Simulation summary

At the AM05 level, LiZn2InO4 [I-42m] shows a V/N of 12.4 Å³/atom.
According to HSEsol, CrB-type YGe [Cmcm] (-0.8% biaxial strain in the (001) plane) has a V/N of 21.8 Å³/atom.
At the SG4 level, Sc6AgAuIn4 [I4/mmm, #139] shows a V/N of 20.9 Å³/atom.
At the PBEsol level, CoPd7 [I4/mmm] shows a V/N of 14.2 Å³/atom.